Computed values

[rev-vdW-DF2] atomic N adsorbed on Ru/Si-terminated CsCl-type RuSi(110): shortest N-Si distance (adsorbate N, surface Si) = 1.73 Å, shortest N-Ru distance (adsorbate N, surface Ru) = 1.98 Å